fluorinated wurtzite ZnO(10-10), with 11.9 F per nm², surface Zn atom (bonded to 2 O and 3 F; 2.5 Å below the adsorbate-free surface's top heavy atom) beside reacted InMe3 (split into C2H6In (on F and O) and CH3 (on Zn)), coverage 0.75 per nm² | r2SCAN ΔSCF on r2SCAN+rVV10 geometries (remark: its lab check passed, but had no case like this; the surface is metastable, as it has a lower form; its calibration, in a metal, may not carry over; other products may be lower) | Zn 2p3/2 binding energy (referenced to the vacuum level of the adsorbate-free surface, calibrated to one measured line) 1028.43 eV